First-principles data

According to RPBE, W on the Ni site at the (110) twin boundary in MnP-type NiSi (1 solute atom per 0.68 nm²) (remark: not checked against measurements) has a min E_seg vs. substitutional solute in bulk NiSi (E_seg < 0: segregation favored) of -0.40 eV.